| crystal | symmetry | case | method | remark | result |
|---|---|---|---|---|---|
| Ti₄C₂SSe | P-6m2 | - | DFT (PBEsol) | - | formation energy from the elements -1.29 eV atom⁻¹ |
| CaMgAgInSe₄ | I-4 | - | DFT (PBEsol) | - | electron band mass 0.16 m0 |
| Sc2O2ClBr | Pmm2 | sheet, 2 layers | GW (G0W0 from r²SCAN) | - | calculated band gap 6.72 eV |
| Si3CSn2 | Cm | - | DFT (r2SCAN) | - | formation energy from the elements 0.27 eV atom⁻¹ |
| SrSeO₄ (strontium selenate) | I4₁/a | (001) facet, film 12.1 angstroms in thickness | rSCAN | - | E_vac − E_VBM 7.61 eV |
| Sc₂ZrS₃ | P6₃/mmc | point defect Va_Zr×, supercell of 36 atoms | DFT (r2SCAN) | - | DOS within ~0.4 eV of EF 0.480 states/eV per atom |
| In₃Ga₅P₂Sb₆ | Pmm2 | point defect As_P (next to 2 Ga and 2 In), 1 out of 4 | GAM | doubtful: it includes the strain energy of another functional's geometry | substitutional energy -0.21 eV |
| NbRh | P4/mmm | Ag substituting for Rh, 1 in 16 | r²SCAN+SOC | - | DOS within ~0.4 eV of EF 0.797 states/eV per atom |